Computed values

LDA predicts that Ba1 Bi1 Cd1 H1 (P3m1) (keeping the BaMgBiH lattice) has a calculated energy band gap of 0.49 eV.
optB88-vdW gives Mo1 Sn1 W1 (I4/mmm) ((001)-plane biaxial strain: +1%, cell clamped out of plane) a calculated energy band gap of 0.00 eV.